DFT results

Formula & Symmetry & System & Theory & Remark & Result \\
\hline
low quartz (silicon(IV) oxide) & - & defect pair of a gallium-on-silicon substitution and a zirconium-on-silicon substitution, spin state with total moment 2 μB for defect charge +1 and 1 μB for defect charge 0, metastable form of the defect at charge 0 & HISS & it has rearranged away from the named sites; the same atoms are lower as another defect; the carrier changes its orbital on the way; one vibration describes it poorly; from an extrapolated curve; such barriers missed their lab check, and real ones can be far lower & E$_b$ (Marcus), electron capture, q = +1 2.18 eV; classical activation energy for hole capture at charge 0, from the CC diagram 1.62 eV; Marcus barrier for hole capture in charge state 0 0.26 eV \\
cubic Sc2O3 & Ia-3 & N on O's site, net spin 1 μB at charge +4 and 2 μB at charge +3, in a metastable form at charge +3 & DFT-r2SCAN & it has rearranged away from the named sites; one charge is never the lowest (negative U); a lower electronic state was found; such barriers missed their lab check, and real ones can be far lower & E$_b$ (Marcus), electron capture, q = +4 0.15 eV; classical activation energy for hole capture at charge +3, from the CC diagram 0.56 eV; Marcus barrier for hole capture in charge state +3 0.54 eV \\
anatase TiO2 & I41/amd & Zn on Ti's site, net spin 1 μB at charge +1 and 0 μB at charge 0 & DD-r2SCAN & the same atoms are lower as another defect; from an extrapolated curve; such barriers missed their lab check, and real ones can be far lower & E$_b$ (Marcus), electron capture, q = +1 0.37 eV \\
diamond cubic elemental silicon & - & defect pair of carbon on a lattice site and iron at an interstitial site, spin state with total moment 3 μB for defect charge +1 and 2 μB for defect charge 0, metastable form of the defect at charge 0 & DFT-HSE06 & the pair isn't bound at some charges; such barriers missed their lab check, and real ones can be far lower & E$_b$ (Marcus), electron capture, q = +1 0.01 eV \\
sinoite (disilicon dinitride oxide) & - & copper-on-silicon substitution, overall spin moment 2 μB when the defect charge is -1, 1 μB when it is -2 & DFT-r2SCAN & such barriers missed their lab check, and real ones can be far lower & Marcus barrier for hole capture in charge state -2 1.22 eV \\
baddeleyite-type hafnium(IV) oxide & - & defect pair of an indium-on-hafnium substitution and a lutetium-on-hafnium substitution, spin state with total moment 1 μB for defect charge -1 and 0 μB for defect charge -2, metastable form of the defect at charge -2 & HISS & one charge is never the lowest (negative U); the pair isn't bound at some charges; the host also self-traps holes; such barriers missed their lab check, and real ones can be far lower & Marcus barrier for hole capture in charge state -2 0.01 eV \\
hexagonal lanthanum sesquioxide & - & chromium-on-lanthanum substitution, overall spin moment 3 μB when the defect charge is 0, 4 μB when it is -1 & HISS & one vibration describes it poorly; such barriers missed their lab check, and real ones can be far lower & E$_b$ (Marcus), electron capture, q = 0 0.04 eV \\
4H-SiC & P63mc & Ge on Si's site next to a vacancy of C, on the hexagonal site of Si and the quasi-cubic site of C, net spin 0 μB at charge +2 and 1 μB at charge +1 & DFT-r2SCAN & such barriers missed their lab check, and real ones can be far lower & E$_b$ (Marcus), electron capture, q = +2 0.39 eV; classical activation energy for hole capture at charge +1, from the CC diagram 0.21 eV; Marcus barrier for hole capture in charge state +1 0.22 eV \\
bixbyite diindium trioxide & - & iridium-on-indium substitution, 6-fold O-coordinated In site, mean distance 2.18 Å, total magnetic moment 2 μB for q = +2 and 1 μB for q = +1 & DFT-HSE06 & the host also self-traps holes; such barriers missed their lab check, and real ones can be far lower & Marcus barrier for hole capture in charge state +1 0.05 eV \\
wurtzite aluminium nitride & P6$_3$mc & manganese-on-aluminum substitution, overall spin moment 4 μB when the defect charge is 0, 5 μB when it is -1 & DD-r2SCAN & such barriers missed their lab check, and real ones can be far lower & Marcus barrier for hole capture in charge state -1 0.89 eV \\
zinc-blende GaP & F-43m & interstitial H, net spin 0 μB at charge +1 and 1 μB at charge 0, in a metastable form at charge 0 & DD-r2SCAN & one charge is never the lowest (negative U); other motions may carry the capture; such barriers missed their lab check, and real ones can be far lower & E$_b$ (Marcus), electron capture, q = +1 0.10 eV \\
α-Al2O3 & R-3c & As on O's site, net spin 0 μB at charge +1 and 1 μB at charge 0 & HISS & a lower electronic state was found; other motions may carry the capture; one vibration describes it poorly; such barriers missed their lab check, and real ones can be far lower & Marcus barrier for hole capture in charge state 0 0.51 eV \\
β-trisilicon tetranitride & P6$_3$/m & defect pair of a hafnium-on-silicon substitution and oxygen at an interstitial site, overall spin moment 0 μB when the defect charge is 0, 1 μB when it is -1 & DFT-r2SCAN & a lower electronic state was found; one charge is never the lowest (negative U); the carrier changes its orbital on the way; one vibration describes it poorly; such barriers missed their lab check, and real ones can be far lower & E$_b$ (Marcus), electron capture, q = 0 0.04 eV; classical activation energy for hole capture at charge -1, from the CC diagram 0.03 eV; Marcus barrier for hole capture in charge state -1 0.06 eV \\
hexagonal gallium mononitride & - & defect pair of a scandium-on-gallium substitution and a native nitrogen interstitial, overall spin moment 1 μB when the defect charge is +2, 2 μB when it is +1 & DD-r2SCAN & other motions may carry the capture; the carrier changes its orbital on the way; from an extrapolated curve; such barriers missed their lab check, and real ones can be far lower & E$_b$ (Marcus), electron capture, q = +2 0.54 eV \\